{"formula": "triclinic RbCdIrI2Br2Cl2", "sg": "No. 1", "xc": "BEEF-vdW", "mixing energy relative to RbCdIrBr4Cl2 and RbCdIrI4Cl2 in the C2 structure [meV per atom]": -5.000}